DFT results

A neutral C interstitial in TiMo6Al (C2/m) (24-atom cell, from the pure elements) was studied in TM (remark: doubtful: it includes the strain energy of another functional's geometry), where its E_form equals 0.4 eV. the (110) RuPtP surface (F-43m, #216) (7.8 Å film) was studied in HSE, where its calculated band gap equals 0.0 eV. Within MS-PBEl, the (100) InGa2Al3P6 surface (C2, #5) (17.6 Å film) (remark: doubtful: it includes the strain energy of another functional's geometry) is found to have a γ_surf of 0.8 J/m2. Within HISS+SOC, the (11-20) surface of SrSnTeO6 (P312) (8.0 Å film) is found to have a calculated band gap of 4.3 eV. A (100) film of YFe4Ge2 (about 7 Å thick, with Pb for the outermost Ge) was studied in r²SCAN (remark: doubtful), where its E_vac − EF equals 4.4 eV. Within HSE12, a (100) film of Co2PtNi3Al6 (about 12 Å thick ({102} on the underlying tetragonal axes), with Ru for the outermost Co) is found to have a calculated band gap of 0.0 eV. A tellurium-for-sulfur substitution (TeS) (site 3 of 5) in ordered MgPb2S2.5Se0.5 (Pmm2, #25) (1 in 20) was studied in HSE, where its calculated widest DOS gap near the Fermi level EF equals 1.090 eV and its calculated occupied-unoccupied gap equals 1.090 eV. Y substituting for La in LaAuSi (P-6m2) (1 in 8) was studied in GGA-PBEsol, where its substitution energy equals 0.1 eV. Within HSE, the (11-20) surface of Ta2RuNiSi2 (R3m) (6.1 Å film) (remark: doubtful: it includes the strain energy of another functional's geometry) is found to have a γ_surf of 2.7 J/m2. Within optPBE-vdW, the neutral tellurium vacancy (VTe) (site 1 of 2) in ordered ZnS0.25Se0.25Te0.5 (I-4, #82) (32-atom cell, from the pure elements) (remark: doubtful: it includes the strain energy of another functional's geometry) is found to have an E_form of 2.5 eV. Within AM05, the (11-20) perovskite LaNiO3 surface (R-3c, #167) (10.8 Å film) is found to have a DOS within ~0.2 eV of EF of 0.613 states/eV per atom. A neutral interstitial helium atom (He_i) in VWIr2 (P4/mmm, #123) (32-atom cell, from the pure elements) was studied in vdW-DF3-opt1 (remark: doubtful: it includes the strain energy of another functional's geometry), where its E_form equals 4.7 eV. Sn2GeSiO8 (C2) was studied in GGA-PBEsol, where its a-axis length equals 7.016 Å, its lattice constant b equals 7.009 Å and its c-axis lattice parameter equals 7.676 Å. The (010) surface of Ta4Au (Fmmm) (9.0 Å film) was studied in GGA-PBEsol, where its γ_surf equals 2.3 J/m2. the (11-20) MgBe2P2 surface (P-3m1, #164) (5.4 Å film) was studied in SevenNet-0+D3(BJ) (machine-learned potential), where its γ_surf equals 1.3 J/m2. Within SevenNet-l3i5 (machine-learned potential), IrPdNi2Si2 (P4mm) is found to have an incompressibility of 251 GPa. the (100) Zn2CdTe3 surface (Cmc2_1, #36) (6.6 Å film) was studied in r2SCAN+rVV10, where its γ_surf equals 0.4 J/m2. The neutral hydrogen vacancy (VH) in KH2N (P2_12_12, #18) (32-atom cell) was studied in GGA-PBEsol, where its total magnetization of the cell equals 1 μ_B. Within HSE, the (010) ScIn2N3 surface (Immm, #71) (7.0 Å film) is found to have a calculated band gap of 1.5 eV. Within DFT-LDA, the (10-10) Sc2PdGa3 surface (P6_3/mmc, #194) (13.7 Å film) is found to have an E_vac − EF of 3.3 eV. Within r2SCAN+SOC, the (110) surface of Ti3Rh2Pd (P4/mmm) (8.2 Å film) is found to have a DOS within ~0.2 eV of EF of 1.077 states/eV per atom. the (110) RuFeIr4 surface (Pmmm, #47) (6.5 Å film) was studied in r²SCAN, where its magnetic moment equals 0.5 μ_B/atom. Within GGA-PBEsol, ordered SrIn1.5Ga0.5S4 (P222, #16) is found to have a mh* (harmonic average over directions) of 0.887 m₀, a median ħω of optical transitions of 5.558 eV and a SrIn2S4–SrGa2S4 mixing energy (I422 endmembers as reference) of 6.582 meV atom⁻¹. the (10-10) Pd2NiAu surface (R-3m, #166) (7.9 Å film) was studied in GGA-PBEsol, where its magnetic moment equals 0.3 μ_B/atom.